| formula | space group | method | elastic constant C44 [GPa] | Poisson's ratio (Hill average) | longitudinal speed of sound in a polycrystal [km/s] | transverse speed of sound in a polycrystal [km/s] | elastic Debye temperature [K] |
|---|---|---|---|---|---|---|---|
| Na2TiWN4 | #82 | MACE-MPA-0 (machine-learned potential) | 40.93 | 0.264 | 4.470 | 2.532 | 339.7 |
| Ta4GaGeC2 | #187 | MACE-MPA-0 (machine-learned potential) | 135.8 | 0.279 | 5.243 | 2.901 | 396.8 |